Ta diffusion along the coincidence interface of Ru(0001) with Ti-terminated TiN(111), matched at 16:13 surface cells, rotated by 13.9°, TiN strained by 0.3% and 0.3%; RPBE (remark: the same calculation in r2SCAN missed its lab check; an idealized interface); migration energy of the Ta–vacancy pair on Ru sites along [2-1-10] 2.44 eV; migration energy of the Ta–vacancy pair on Ru sites along [01-10] 2.44 eV